Computed values

MACE-MPA-0 (machine-learned potential) gives trigonal GaInP2 (space group P3m1) (+3% isotropic strain within the (0001) plane) a strain energy per atom of 17.78 meV/atom and an average in-plane stress (σxx + σyy)/2 (tensile > 0) of 3.795 GPa.

MEAM (force field) predicts that rhombohedral Ni2Co2Fe (space group R3m) (+0.75% isotropic strain within the (0001) plane) has a strain energy per atom of 1.369 meV/atom and an average in-plane stress (σxx + σyy)/2 (tensile > 0) of 2.567 GPa.